First-principles data

| Crystal | Space group | Theory | ΔHf [eV atom⁻¹] |
|---|---|---|---|
| Sr4Be6AlSi | No. 187 | r²SCAN+rVV10 | 0.2 |
| As2SeS2 | P21/c | r²SCAN+rVV10 | -0.1 |
| Ti5Be2B8 | Cmmm | r2SCAN meta-GGA | -0.9 |
| Ta2NiS6 | No. 164 | r²SCAN+rVV10 | -0.9 |
| Fe3ScO6 | No. 206 | r2SCAN meta-GGA | -2.2 |
| NiBeP | No. 216 | r2SCAN meta-GGA | -0.4 |
| ZnIn3S4 | No. 166 | r2SCAN meta-GGA | -0.7 |
| Ti2WZn | No. 225 | r2SCAN meta-GGA | -0.1 |
| RbK3O | Pmma | DFT (PBEsol) | -0.6 |
| MgScAlO4 | No. 74 | r2SCAN meta-GGA | -3.4 |
| K6AlO3 | C2/m | r2SCAN meta-GGA | -1.5 |
| Tl3MoNF5 | P1 | r²SCAN+U | -1.8 |
| LiInSeS | P3m1 | r2SCAN meta-GGA | -1.0 |
| InIrS3 | I41/amd | DFT (PBEsol) | -0.5 |
| In2GaN3 | Cmc21 | r²SCAN+rVV10 | -0.3 |
| ordered Rb0.5K0.5FeSiO4 | No. 4 | r²SCAN+U+rVV10 | -2.4 |